We ran DFT-LDA on Hf0.5Zr0.5O2:Ag (Pca2₁, 6.25% cation-site substitution, 4.69% of O sites vacant for charge balance) (unstressed, disorder represented by a single Hf15Zr15Ag2O61 quasirandom cell) (remark: not checked against measurements) and found that its mean optical dielectric constant is 5.34. When HfO2:K (Pca2₁, 6.25% cation-site substitution, 4.69% of O sites vacant for charge balance) (unstressed, disorder represented by a single Hf30K2O61 quasirandom cell) is calculated with r2SCAN+rVV10 (remark: not checked against measurements; the polar phase is strongly distorted), the mean optical dielectric constant is 4.59. When Mg/Nb co-doped tetragonal Hf0.5Zr0.5O2 (P42/nmc) with 6.25% Mg and 12.5% Nb on the cation sites (unstressed, disorder represented by a single Hf13Zr13Nb4Mg2O64 quasirandom cell) is calculated with DFT-LDA (remark: not checked against measurements; the tetragonal cell is distorted, and is tetragonal only on average), the mean optical dielectric constant is 5.50. When tetragonal (P42/nmc) Hf0.5Zr0.5O2 with Sc on 3.12% of the cation sites and H on 1.56% of the anion sites (stress-free, one quasi-random Zr16Hf15ScO63H cell) is calculated with r²SCAN (remark: not checked against measurements), the mean optical dielectric constant is 4.92.